DFT results

With r²SCAN+U+rVV10, we obtain for Cs$_3$W$_2$Cl$_9$(0001) [P6$_3$/mmc, no. 194] (Cs termination above 3 Cl, from the bulk band edges) a conduction band minimum below the vacuum level of 1.79 eV.